crystal, space group, system, functional, remark, result
α-cristobalite SiO2(101) with 4.9 single silanols per nm², -, "band of the O-H stretch of weakly hydrogen-bonded OH bonded to Si (the lower in wavenumber of 2 such; 2 modes per cell) at the reacting site before the step O-H* + HfI4 → O-HfI3* + HI, 1.6 nm² cell", rev-vdW-DF2, -, mean bond length ⟨r⟩ of the stretching bonds 0.981 Å
"La–Y co-doped polar o-phase Hf0.5Zr0.5O2 (Pca2_1) with La on 6.25% and Y on 6.25% of cation sites, compensated by vacancies on 3.12% of O sites", -, "0 GPa, Hf14Zr14La2Y2O62 quasirandom supercell, single configuration, single domain, 1-axis on the long axis, 3-axis on the polarization vector as defined from cubic fluorite", LDA, not checked against measurements, stiffness tensor element c11 351 GPa; stiffness tensor element c22 377 GPa; stiffness tensor element c33 379 GPa; stiffness tensor element c23 142 GPa; stiffness tensor element c13 137 GPa; stiffness tensor element c12 153 GPa
the reaction AlH(CH3)2* → AlH(CH3)* + CH3* on Al-terminated Al3Ta(110) precovered with 17.9 Ta per nm², -, 1.4 nm² cell, rev-vdW-DF2, this method puts whole depositions too far uphill; it may split as it lands; an adsorbed state may be short-lived, "reaction energy relative to isolated adsorbed species, without coadsorbate interactions -0.60 eV"
transition state for gas-phase ligand exchange between ZnH(C2H5) and SiH4 to give ZnH2 and SiH3CH2CH3, -, along the singlet reaction coordinate, ωB97X-D3(BJ), -, incipient Si–C bond distance 2.28 Å; Mayer bond order of the forming Si-C bond 0.51
cubic silicon, "Fd-3m, cubic", "Si-site Al at a full 60° dislocation, Burgers vector 1/2⟨110⟩, line along ⟨110⟩, glide plane (111), core structure: glide set, with a 5/7 ring and its core atoms paired along the line, one defect per 15.4 Å of line", r²SCAN, -, "shortest interatomic distance from Al in the bulk crystal (charge state -1) 2.41 Å; net charge on the aluminum atom from Löwdin population analysis, for the bulk defect with total charge -1 0.04 e"
a-InZnO (In:Zn = 5:1), -, "In atom (bonded to 5 O at 2.07 to 2.22 Å), pristine, quenched model 4", r2SCAN with semicore states, "such values missed their lab check, which had only other elements; a learned potential made the glass; the sign means little, as η is near 1", ¹¹⁵In quadrupole coupling C_Q (eQV_zz/h) -209 MHz
V_O + 2F defect close to the a-Al2O3/1L-MoS2 interface, -, "1.5 Å deep in a-Al2O3, measured from interface 1", HSE06+D3(BJ), one site in one model; includes a wider rearrangement of the stack; a lower structure may be missing; not checked against measurements, binding energy (positive if bound) relative to 2 free F atoms (Fermi level at the VBM of monolayer MoS2) 6.75 eV; binding energy (positive if bound) relative to 2 free F atoms (Fermi level at mid-gap of monolayer MoS2) 8.87 eV; binding energy (positive if bound) relative to 2 free F atoms (Fermi level at the CBM of monolayer MoS2) 10.99 eV
amorphous In-Ga-Zn-O (In:Ga:Zn = 3:1:1), -, "In atom (bonded to 5 O; 3.75 Å from the defect) at interstitial H (charge +1; as a hydroxyl; nearest metals Ga at 2.4 Å, Zn at 2.4 Å, Zn at 2.7 Å, In at 3.0 Å and In at 3.2 Å)", r²SCAN, "such values missed their lab check, which had only other elements; a learned potential made the glass", ¹¹⁵In quadrupole coupling C_Q (eQV_zz/h) -137 MHz; EFG asymmetry parameter η 0.66
B3-type GaN with cation-site occupancies of 4.17% Ca and 4.17% Ge, -, "cell and ions relaxed to zero stress, single Ga44Ca2Ge2N48 SQS cell", r2SCAN+rVV10, -, effective number of nearest neighbors of N 3.9; average bond length of N 1.947 Å
Ni(iPr-dad)2 adsorbed on Al/Ni-terminated NiAl(110) precovered with 0.6 iPr-dad per nm², -, "1.64 nm² cell, iPr-dad: 1,4-diisopropyl-1,4-diazabutadiene", RPBE//rev-vdW-DF2, the same calculation in rev-vdW-DF2 missed its lab check on clean surfaces, energy of adsorption (negative = exothermic) 0.61 eV; ΔE_ads relative to the clean surface (positive = weaker adsorption) 0.16 eV
the transition state of the gas-phase protolysis RhCp(CO)2 + CH3C(O)OH → Rh(CH3C(O)O)(CO)2 + CpH, -, singlet path, ωB97X-D3(BJ), -, absolute frequency of the imaginary mode 1508 cm⁻¹; sum of Hirshfeld atomic charges Σq over the fragment from reactant 1 0.09 e
gaseous acetone, -, "C atom (bonded to 3 H and C; one of 2 alike), isolated molecule", CCSD(T) with a fixed core hole on r2SCAN+rVV10 geometries, -, C 1s BE shift from C with 4 bonded H neighbors in CH4 vapor 0.29 eV